Computed values

## silicon dangling bond with back bonds to two oxygen atoms and one silicon atom near the interface of SiO2 with Si0.75Ge0.25(110) strained to match the silicon lattice, 1.4 Å into the amorphous SiO2 from interface 1, total charge 0, reaction: Si• + H2S → Si-SH + H
r²SCAN+rVV10 results
remark: one path at one site in one model; the bonds that change differ from those named; the released atom ends up bonded, not free; may include a change elsewhere in the stack; not checked against measurements
forward reaction barrier: 0.20 eV
activation energy of the reverse reaction: 1.53 eV
ΔE = E_final − E_initial: -1.33 eV